According to DFT (PBEsol), WRuO4 in Cmmm has a bulk elastic modulus of 281 GPa.
At the DFT (PBEsol) level, FeCoPt2 in Pmmm shows a bulk elastic modulus of 239 GPa.
At the PET-OMAD-S (machine-learned potential) level, Al7InP4As2Sb2 in Cm shows a bulk elastic modulus of 66 GPa.
According to MACE-MPA-0 (machine-learned potential), LiBaPdH3 in P63/mmc has a bulk elastic modulus of 44 GPa.
According to EAM (force field), NiCuAl3 in P3m1 has a bulk elastic modulus of 88 GPa.
According to MACE-MPA-0+D3(BJ) (machine-learned potential), MgCdIn4O8 in F-43m has a bulk elastic modulus of 132 GPa.
At the MACE-MPA-0 (machine-learned potential) level, Na4Ta2NbBiO12 in I4/mmm shows a bulk elastic modulus of 158 GPa.
According to PET-OMAD-S (machine-learned potential), ordered Sn0.75Si0.25S2 in C2 has a bulk elastic modulus of 14 GPa.
At the SevenNet-0 (machine-learned potential) level, Hf9Ta3In10 in C2/m shows a bulk elastic modulus of 112 GPa.
At the SevenNet-l3i5 (machine-learned potential) level, Cs2PbSnI4Br2 in Pmmm shows a bulk elastic modulus of 18 GPa.
According to r2SCAN meta-GGA, Al4CoRu3 in Im-3m has a bulk elastic modulus of 214 GPa.
At the DFT (PBE) level, NaLiSe in F-43m shows a bulk elastic modulus of 28 GPa.